Calculations on Y6N5 in C2/m with DFT-r2SCAN yield a mean on site force constant (Y) of 186 N/m and a mean on site force constant (N) of 131 N/m.